Task: estimate the r2SCAN+rVV10 result for the (311̄) surface plane of In₃SbTe₃ (Cm).
Answer: surface formation energy 0.42 J/m2

Q: What does r2SCAN+rVV10 give for O₉Ti₄Tl₂ (C2/m)?
A: The ΔEf is -2.87 eV atom⁻¹.

Q: What does r2SCAN+rVV10 give for the (103) surface plane of Ag₃F₂Se (Immm)?
A: The workfunction is 5.36 eV.

Q: What does r2SCAN give for Na₄Se₄Sn (P4̄2₁c)?
A: The modulus of elasticity in shear is 10 GPa and the modulus of elasticity is 26 GPa.

Q: What does r2SCAN give for GaNiSc (Pnma)?
A: The bulk modulus K is 118 GPa.

Task: estimate the r2SCAN+rVV10 result for InNbS2 (P-6m2).
Answer: modulus of elasticity in shear 35 GPa and modulus of elasticity 87 GPa

Task: estimate the r2SCAN result for Ni3Ga7 (Im-3m).
Answer: modulus of elasticity in shear 64 GPa and modulus of elasticity 163 GPa

Task: estimate the r2SCAN result for the (021) surface plane of OTi₂Zr (Cmmm).
Answer: workfunction 3.72 eV

Task: estimate the r2SCAN+rVV10 result for the (100) surface plane of ordered SbTe₀.₅S₂.₅ (Pmmn) (remark: perhaps lowered by a distortion).
Answer: surface formation energy 0.29 J/m2

Q: What does r2SCAN give for TaNb3Se2 (C2/m)?
A: The modulus of elasticity in shear is 62 GPa and the modulus of elasticity is 161 GPa.

Q: What does r2SCAN give for the (211) surface plane of Nb₆RuZn (Pm3̄)?
A: The workfunction is 3.94 eV.

Task: estimate the r2SCAN+rVV10 result for ordered Mg₀.₇₅Zn₀.₂₅Se (P4̄3m).
Answer: hydrogenic donor binding energy 55.4 meV, donor Bohr radius 17.9 angstrom and ε_static (point-charge screening) 7.3